DFT results

r²SCAN+rVV10 gives AgHgSI in Pmma a n(Ag 4d) per atom summed over filled states of 9.9, an occupied Ag 4d band centre relative to the VBM of -2.76 eV, a n(Hg 5d) per atom summed over filled states of 9.9, an occupied Hg 5d band centre relative to the VBM of -6.49 eV, a n(S 3p) per atom summed over filled states of 4.8 and an occupied S 3p band centre relative to the VBM of -2.95 eV.